DFT results

## lithium hexafluorotitanate (P-31m, no. 162), applied [0001]–[1-100] shear of +2.25%
r2SCAN meta-GGA results
mean distance to the nearest neighbour: 1.901 Å
shortest distance from Li to its first shell of neighbours: 1.978 Å
longest distance from Li to its first shell of neighbours: 2.042 Å

## half-Heusler TaRhSn, +3% (001) biaxial strain
PBE0 results
computed smallest direct gap: 2.385 eV

## orthorhombic SiS2 (Ibam)
optPBE-vdW results
formation energy: -0.76 eV per atom
measured: formation enthalpy -0.8658 eV/atom (298 K)

## Sc3Se2S2 (C2/m, no. 12), +1% (001) biaxial strain
DFT (PBEsol) results
lowest optical phonon at the zone centre (negative if imaginary): 101.7 cm⁻¹

## SrMg3Ag2 (P6/mmm)
HSE06 hybrid DFT results
remark: doubtful: it includes the strain energy of another functional's geometry
formation energy: -0.19 eV per atom

## RbSnAlF6 (P1, no. 1)
r2SCAN meta-GGA results
elastic Debye temperature: 245.5 K

## NaTaOCl4 (C2)
rVV10 results
volume: 22.5 Å³ per atom

## Hf2LiGa (Fm-3m, no. 225), lattice parameters set to Hf2CuGa values
DFT (PBEsol) results
electron-phonon coupling constant λ: 0.237
electrons' mean free path at 300 K: 7.709 nm

## RhPtZnIn (Pmmm, no. 47)
PET-MAD-S 1.6 (machine-learned potential) results
shear modulus (Hill average): 59.25 GPa
Young's modulus (Hill average): 157.9 GPa
Poisson's ratio (Hill average): 0.333
longitudinal speed of sound in a polycrystal: 4.279 km/s
transverse speed of sound in a polycrystal: 2.143 km/s
elastic Debye temperature: 287.7 K

## Cs2SN2 (R-3m, no. 166)
DFT (PBEsol) results
elastic Debye temperature: 174.3 K

## BaCaBi2O4I2 (Amm2, no. 38), (001) biaxial strain, ε_∥ = +3%, ε_⊥ = 0
HSEsol results
computed band gap: 3.56 eV

## InGa2AlSb4 (P3m1, no. 156)
PBE0 results
computed smallest direct gap: 1.200 eV